Calculated properties

transition-state theory on r2SCAN+rVV10 (no better than guessing on published processes) gives the initial uptake of bis(acetylacetonato)dioxomolybdenum after the inhibitor aniline (100 Pa; a full layer wherever it stays) on bare Mo(110) vs. amorphous Si₃N₄, NH₂ and NH densities 4.3 and 4.3 nm⁻² (at 10 Pa precursor) (remark: this method missed its lab check on sticking probabilities; first steps on ideal surfaces, not a film's selectivity; one patch of a glass that a learned potential made; the slab has a lower form; this approach missed its lab check on selectivity; uptake on Mo(110) is rough; uptake on Si3N4 may be too low) a lg of the substrate-to-substrate uptake rate ratio, Mo(110) divided by Si₃N₄, T = 150 °C of -3.8 and a lg of the substrate-to-substrate uptake rate ratio, Mo(110) divided by Si₃N₄, T = 250 °C of -3.7.